Computed values

Within DFT-PBEsol, the (001) surface of CaNi4Si6 (I-42m) (4.2 Å film) is found to have an E_surf of 1.7 J m⁻². Within DFT-r2SCAN, YPd5Al2(100) (I4/mmm, #139) (film thickness 10.2 Å) is found to have an E_surf of 1.6 J m⁻². In2Ga2S5Se(100) (C2, #5) (film thickness 4.6 Å) was studied in PET-OMat-S (machine-learned potential), where its E_surf equals 0.2 J m⁻². Within PET-OMat-S (machine-learned potential), the (11-20) surface of Pd2NiSn4 (R-3m) (10.5 Å film) is found to have an E_surf of 0.7 J m⁻². Within optB88-vdW, the (110) surface of Cu2HfSe2Te (C2/m) (7.7 Å film) (remark: doubtful: it includes the strain energy of another functional's geometry) is found to have an E_surf of 0.6 J m⁻². Sc2CuGa2(100) (P4/mbm, #127) (film thickness 9.7 Å) was studied in PET-OMat-S (machine-learned potential), where its E_surf equals 1.4 J m⁻². Within PET-MAD-S 1.6 (machine-learned potential), CaScAuTe3(010) (P2_1/m, #11) (film thickness 10.3 Å) is found to have an E_surf of 0.6 J m⁻². The (10-10) surface of Ca2Mg3Ir (P63/mmc) (5.1 Å film) was studied in vdW-DF-cx (remark: doubtful: it includes the strain energy of another functional's geometry), where its E_surf equals 1.0 J m⁻². Within DFT-PBEsol, YCo2AlC(100) (Cmcm, #63) (film thickness 3.8 Å) is found to have an E_surf of 2.1 J m⁻². Within r2SCAN+D3(BJ), the (110) surface of V3W2Al (P4/mmm) (8.8 Å film) is found to have an E_surf of 3.2 J m⁻². The (010) surface of Ag2GeS3 (Cc) (6.0 Å film) was studied in r2SCAN+D3(BJ)-ATM, where its E_surf equals 0.5 J m⁻². Within SevenNet-0 (machine-learned potential), Ta3Mo5(100) (I4/mmm, #139) (film thickness 6.7 Å) is found to have an E_surf of 2.6 J m⁻².